Calculated properties

optB88-vdW//r2SCAN+rVV10 gives the reaction [C4H9S]* + HfCl4 → Cl* + [C4H9S]HfCl3 at a full inhibitor layer of butanethiol (bound by BuSH + OH* → C4H9S* + H2O; 3.3 per nm²), less one molecule per cell, on amorphous HfO$_{2}$ film surface with an areal OH density of 6.7/nm² (supercell area of 1.19 nm²) (remark: not checked against measurements; from a constrained structure, not a true saddle; one patch of a glass that a learned potential made; the constraint may raise the top) a TS energy relative to separated reactants of -0.96 eV and an E$_{TS}$ − E$_{IS}$, with the adsorbed state as initial state (IS) of 0.75 eV.
optB88-vdW//r2SCAN+rVV10 gives the reaction [C4H9S]* + HfCl4 → Cl* + [C4H9S]HfCl3* at a full inhibitor layer of butanethiol (bound by BuSH → C4H9S* + H*; 4.4 per nm²) on bare Pnma-NiSi(010) (b < a, c) (supercell area of 1.13 nm²) (remark: not checked against measurements; the slab has a lower form) a TS energy relative to separated reactants of -0.17 eV and an E$_{TS}$ − E$_{IS}$, with the adsorbed state as initial state (IS) of 0.63 eV.
ωB97M-V//r2SCAN+rVV10 predicts that the reaction O-H* + MoO2Cl2 → O-MoO2Cl* + HCl at a full inhibitor layer of 1,2,4-triazole (bound by triazole + OH* → C2H2N3* + H2O; 3.4 per nm²), less one molecule per cell, on amorphous SiO$_{2}$ film surface with an areal OH density of 4.1/nm² (supercell area of 1.45 nm²) (remark: not checked against measurements; one patch of a glass that a learned potential made; the slab has a lower form) has a TS energy relative to separated reactants of -0.13 eV, an E$_{TS}$ − E$_{IS}$, with the adsorbed state as initial state (IS) of 1.02 eV and an overall reaction energy, separated reactants to separated products of -0.01 eV.
rev-vdW-DF2 on r2SCAN+rVV10 geometries predicts that the reaction Si-N + H2S → Si-SH + H-N of one molecule with one Si-N bond in a-Si$_{3}$N$_{4}$ (at a typical 1.74 Å bond making Si–N–Si angles of 109° and 130°, target Si bonded to 4 N, leaving N to 3 Si) (remark: barely checked against measurements; a learned potential made the glass; other bonds change too; probably about 0.2 eV too low, to judge by coupled cluster on molecules; the attacked bond doesn't fully break) has a transition state energy E$_{TS}$ (referenced to the free gas and pristine glass) of 4.33 eV.
rev-vdW-DF2//r2SCAN+rVV10 gives the reaction SiH2(NEt2)2 → SiH(NEt2)2* + H* (SiH2(NEt2)2 = bis(diethylamino)silane) at a full inhibitor layer of butanethiol (bound by BuSH → C4H9S* + ½ H2; 5.9 per nm²) on clean molybdenum (110) surface (supercell area of 1.54 nm²) (remark: not checked against measurements; a surface atom is drawn up, over an unknown barrier; from a constrained structure, not a true saddle) a TS energy relative to separated reactants of 6.15 eV and an E$_{TS}$ − E$_{IS}$, with the adsorbed state as initial state (IS) of 6.61 eV.
rev-vdW-DF2//r2SCAN+rVV10 gives the reaction MoCl5 → MoCl4* + Cl* at a full inhibitor layer of 3-hexyne (bound by hexyne → C6H9* + ½ H2; 3.4 per nm²) on clean cobalt (0001) surface (supercell area of 1.47 nm²) (remark: not checked against measurements; from a constrained structure, not a true saddle) a TS energy relative to separated reactants of -0.90 eV.
optB88-vdW//r2SCAN+rVV10 gives the reaction MoCl5 → MoCl4* + Cl* at a full inhibitor layer of isopropanol (bound by iPrOH → C3H7O* + ½ H2; 4.0 per nm²), less one molecule per cell, on clean tungsten (110) surface (supercell area of 1.48 nm²) (remark: not checked against measurements; from a constrained structure, not a true saddle; the inhibitors move aside, over an unknown barrier) a TS energy relative to separated reactants of -5.17 eV and a ΔE‡ shift of the TS level by the inhibitor (inhibited − uninhibited, best site on each) of 0.82 eV.
HSE06-D3(BJ)//r2SCAN+rVV10 predicts that the reaction [C4H9O3P]H* + HfCl4 → [C4H9O3P]HfCl3* + HCl at a full inhibitor layer of butylphosphonic acid (bound by BuPO3H2 + OH* → PC4H10O3* + H2O; 3.4 per nm²), less one molecule per cell, on amorphous MoO$_{3}$ with 4.1 OH/nm² (model of the native oxide on Mo) (supercell area of 1.46 nm²) (remark: not checked against measurements; a structure isn't fully relaxed; from a constrained structure, not a true saddle; one patch of a glass that a learned potential made; the reference layer relaxed to a lower form) has a TS energy relative to separated reactants of -0.84 eV and an E$_{TS}$ − E$_{IS}$, with the adsorbed state as initial state (IS) of 0.35 eV.